Simulation summary

Crystal & Case & Functional & Remark & Segregation energy from the same sort of site in bulk Al3Sc (negative if bound) (most stable site) [eV] \\
\hline
interstitial H at the Σ3 (112)[1-10] symmetric tilt grain boundary in L12 Al3Sc & 0.61 solute atoms per nm² & PBEsol & not checked against measurements & -0.69 \\